First-principles data

When SrTa2O6 (space group Pnma) is calculated with HSE06 hybrid DFT, the net magnetization is 0.0 Bohr magnetons per atom.